Simulation summary

- AgCoSeS (Cm, no. 8): r²SCAN+rVV10 computed Eg 0.28 eV
- Pb2CdSSe2 (Imm2, no. 44): SevenNet-l3i5 (machine-learned potential) lowest zone-centre optic mode frequency (negative when imaginary) -29.48 1/cm